Simulation summary

When the reactant complex of the gas-phase protolysis MoO2I2 + HN(CH3)2 → MoO2(N(CH3)2)I + HI (singlet) is calculated with ωB97X-D3(BJ), the entropy difference ΔS vs. free reactants (298 K, 1 bar) is -176.5 J/(mol K) and the total Hirshfeld charge of the reactant 1 fragment is -0.26 e. We ran ωB97X-D3(BJ) on an intermediate species in the vapor-phase ligand exchange of HfI4 with BCl3 producing HfClI3 and BCl2I (singlet, with both the old and the new bonds) and found that its entropy difference ΔS vs. free reactants (298 K, 1 bar) is -166.5 J/(mol K), its d(Hf–Cl) of the additional bond between the reactants is 2.69 Å, its Mayer bond order (MBO) of the additional Hf–Cl bond linking the reactants is 0.42 and its total Hirshfeld charge of the reactant 1 fragment is 0.03 e. When the reactant complex (RC) for gas-phase formation of MoO(SiCl(OSiH3)2)Cl3 from MoOCl4 and SiH3OSiOSiH3 (singlet; second reactant: a molecular model of a twofold Si, which is a silylene; surface modeled: silica) is calculated with ωB97X-D3(BJ), the entropy difference ΔS vs. free reactants (298 K, 1 bar) is -151.8 J/(mol K) and the total Hirshfeld charge of the reactant 1 fragment is -0.11 e. When the pre-reactive complex for the oxidative addition reaction RhCl(CO)2 + HF → RhHClF(CO)2 in the gas phase (singlet) is calculated with ωB97X-D3(BJ), the entropy difference ΔS vs. free reactants (298 K, 1 bar) is -140.7 J/(mol K), the d(Cl–H) of the additional bond between the reactants is 1.98 Å, the Mayer bond order (MBO) of the additional Cl–H bond linking the reactants is 0.19 and the total Hirshfeld charge of the reactant 1 fragment is -0.03 e. We ran ωB97X-D3(BJ) on the intermediate complex on the reactant side of the transition state for the gas-phase insertion RuCl2(CO)3 + SiF2 → Ru(SiClF2)Cl(CO)3 (singlet) and found that its entropy difference ΔS vs. free reactants (298 K, 1 bar) is -177.6 J/(mol K), its d(Ru–F) of the additional bond between the reactants is 2.15 Å, its Mayer bond order (MBO) of the additional Ru–F bond linking the reactants is 0.25 and its total Hirshfeld charge of the reactant 1 fragment is 0.15 e. When the reactant complex of the gas-phase reaction MoOCl4 + Si(OH)3(Si(OH)3) → MoO(Si(OH)3)Cl3 + SiCl(OH)3 (singlet; second reactant: a molecular model of an oxygen vacancy, which is an Si-Si bond; surface modeled: silica) is calculated with ωB97X-D3(BJ), the entropy difference ΔS vs. free reactants (298 K, 1 bar) is -176.4 J/(mol K), the d(Mo–O) of the additional bond between the reactants is 2.36 Å, the Mayer bond order (MBO) of the additional Mo–O bond linking the reactants is 0.22 and the total Hirshfeld charge of the reactant 1 fragment is -0.03 e. We ran ωB97X-D3(BJ) on the reactant complex of the gas-phase oxidative addition Ru(tmm)(CO)2 + Cl2 → Ru(tmm)Cl2(CO)2 (singlet; tmm: trimethylenemethane) and found that its entropy difference ΔS vs. free reactants (298 K, 1 bar) is -138.7 J/(mol K) and its total Hirshfeld charge of the reactant 1 fragment is -0.11 e. When the reactant complex of the gas-phase reaction Rh(Me-amd)(CO) + HI → RhH(Me-amd)I(CO) (oxidative addition) (singlet; Me-amd: N,N'-dimethylacetamidinate) is calculated with ωB97X-D3(BJ), the entropy difference ΔS vs. free reactants (298 K, 1 bar) is -139.2 J/(mol K) and the total Hirshfeld charge of the reactant 1 fragment is -0.19 e.